Calculated properties

Na2InGaSe4 in I-4
functional: PET-OMat-S (machine-learned potential)
shear modulus (Hill average): 9.33 GPa
Young's modulus (Hill average): 25.11 GPa
elastic constant C11: 48.14 GPa
elastic constant C12: 22.07 GPa
elastic constant C13: 24.12 GPa
elastic constant C33: 25.17 GPa

BaGe7P12 in R-3
functional: PET-OMat-S (machine-learned potential)
shear modulus (Hill average): 28.74 GPa
Young's modulus (Hill average): 69.43 GPa
elastic constant C11: 89.48 GPa
elastic constant C12: 21.86 GPa
elastic constant C13: 17.02 GPa
elastic constant C33: 69.28 GPa